1. AsP₂Se₃Y₆ (space group C2/m, No. 12): r²SCAN bulk modulus B 84 GPa
2. HfInZn₂ (space group P4/mmm, No. 123): r²SCAN bulk modulus B 106 GPa